DFT results

Calculations on the reaction Ge-O + H2 → Ge-H + H-O of one molecule with one Ge-O bond in amorphous GeO2 (at one 1.75 Å bond picked as typical, with the attacked Ge bonded to 4 O, and the leaving O to 2 Ge at an angle of 132° to the bond, with the molecule beside it, before it reacts) with r²SCAN+rVV10 (remark: a learned potential made the glass) yield a Bader atomic charge Q of the attacked germanium centre of 2.50 e, a Bader charge of the leaving oxygen of -1.26 e, a Bader effective charge of the attacking H atom from the molecule of -0.01 e and a Bader effective charge of the H atom that undergoes transfer of 0.01 e.
Calculations on the reaction Ge-S + H2O → Ge-OH + H-S of one molecule with one Ge-S bond in amorphous GeS2 (at one 2.22 Å bond picked as typical, with the attacked Ge bonded to 4 S, and the leaving S to 2 Ge at an angle of 100° to the bond, in the product) with r²SCAN+rVV10 (remark: a learned potential made the glass) yield a Bader atomic charge Q of the attacked germanium centre of 1.65 e, a Bader charge of the leaving sulfur of -0.50 e, a QTAIM charge of the molecule's O atom of -1.24 e and a Bader effective charge of the H atom that undergoes transfer of 0.21 e.